We ran r2SCAN+rVV10 on NaMn4AsSe3 (P1, triclinic) and found that its V/N is 24.6 Å3/atom.

We ran r²SCAN on Sr2NiCoO6 (C2/m, monoclinic) and found that its V/N is 11.4 Å3/atom.